Simulation summary

NbAuAl(11-20) (space group P-6m2), t_film = 13.1 Å
functional: HSE12s
work function: 4.7 eV

LaOH(11-20) (space group R-3m), t_film = 4.0 Å
functional: DFT-HSE06
calculated band gap: 4.2 eV

Ge₃SiC₄ (space group P-6m2), neutral Ge self-interstitial, supercell of 32 atoms
functional: r2SCAN+rVV10
net spin moment of the cell: 1.938 μB
largest spin moment on one atom: 0.106 μB

Si2CN4 (space group Aea2)
functional: M06-SX
calculated widest gap near the Fermi level: 6.335 eV
calculated gap between filled and empty levels: 6.335 eV

TaW₃Co₆ (space group P1)
functional: DFT-PBEsol
density of states within about 0.4 eV of the Fermi level: 0.888 states/eV per atom
energy of mixing from Ta2Co3 and W2Co3 in the Fdd2 structure: 1.042 meV/atom

CaZr₄Zn₅(101) (space group P4/mmm), t_film = 6.6 Å
functional: DFT-r2SCAN
mean distance to the nearest neighbour: 2.815 Å
distance between the film's outermost nuclei: 5.822 Å
shortest distance between two atoms: 2.718 Å

CaNi₃Si₂ (space group P6/mmm), neutral missing Si atom, 36 atoms per supercell, pure elements as reference
functional: MACE-MPA-0 (machine-learned potential)
defect formation energy: 2.1 eV

Rh₂Zn₄GeSi(11-20) (space group P-6m2), t_film = 10.2 Å
functional: DFT-r2SCAN
remark: doubtful: the cells may differ in a second way, such as a distortion that only some of them made, so their differences needn't come from the stated change
density of states within about 0.2 eV of the Fermi level: 0.319 states/eV per atom

Mg₂Pd (space group I4/mcm)
functional: PET-OMat-S (machine-learned potential)
remark: without LO-TO splitting
top optical phonon: 277 cm⁻¹

CaMg₈Al₄ (space group C2/m), neutral Mg self-interstitial, 26 atoms per supercell, pure elements as reference
functional: DFT-PBEsol
defect formation energy: 1.8 eV

TiNb₂Mo(110) (space group F-43m), t_film = 9.1 Å
functional: r2SCAN+rVV10
remark: doubtful: it includes the strain energy of another functional's geometry
surface energy: 2.4 J/m²

Ga₄Al₂AsSb₅ (space group P1), substitutional Sn on the Ga site (site 2 of 4), 1 out of 12
functional: DFT-r2SCAN
lattice constant a: 4.358 Å
lattice constant b: 8.591 Å
lattice constant c: 9.621 Å
mean distance from the doped site to its 4 nearest neighbours: 2.801 Å
change in volume per atom: 1.737 %

ZrMo₂N₃ (space group P6₃/mcm), neutral missing Mo atom, 36 atoms per supercell, pure elements as reference
functional: DFT (LDA)
remark: doubtful: it includes the strain energy of another functional's geometry
defect formation energy: 1.8 eV

Sc₃Ru₃ZnGa₈ (space group Pm-3m), pair in the far arrangement
functional: DFT (LDA)
density of states within about 0.4 eV of the Fermi level: 0.418 states/eV per atom

IrCuZn₆ (space group Pmm2), substitutional Li on the Zn site (site 1 of 4), 1 out of 24
functional: DFT-HSE06
density of states within about 0.4 eV of the Fermi level: 0.249 states/eV per atom

Li₂SnGeS₄ (space group Cm), substitutional Si on the Ge site, 1 out of 4
functional: r2SCAN+rVV10
substitution energy: -1.1 eV

NbWGeSi₃ (space group P4mm), neutral Si antisite on the Nb site, supercell of 24 atoms
functional: DFT-HSE06
density of states within about 0.4 eV of the Fermi level: 0.238 states/eV per atom

MnSnSe₄, neutral missing Se atom (next to 1 Mn and 2 Sn) in a sheet, 36 atoms per supercell, pure elements as reference
functional: DFT-HSE06
remark: doubtful: it includes the strain energy of another functional's geometry
defect formation energy: 0.5 eV

Cs₂KInBr₄ (space group I4/mmm)
functional: DFT-HSE06
shear modulus (Hill average): 5.92 GPa
Young's modulus (Hill average): 15.36 GPa
elastic constant C11: 28.60 GPa
elastic constant C12: 4.96 GPa
elastic constant C13: 4.74 GPa
elastic constant C33: 28.43 GPa

NiVO4 (space group C2/c), (110) surface, 9.0 Å film
functional: DFT-HSE06
calculated band gap: 2.2 eV

Mg₃Y₃PtSi₂(10-10) (space group P-62m), t_film = 12.4 Å
functional: HISS+SOC
density of states within about 0.2 eV of the Fermi level: 0.210 states/eV per atom

Na₂CaSnBr₆ (space group R3), substitutional Hg on the Na site (site 2 of 2), 1 out of 6
functional: DFT-HSE06
remark: doubtful: it includes the strain energy of another functional's geometry
substitution energy: 3.4 eV

Hf₂VS₄Te₂, substitutional Cl on the S site (next to 1 Hf and 2 V) in a sheet, 1 out of 12
functional: DFT-HSE06
remark: doubtful
net spin moment of the cell: 6 μB

Mg2Th (space group Fd-3m), K substituting for Th, 1 in 8
functional: DFT-r2SCAN
substitution energy: 1.3 eV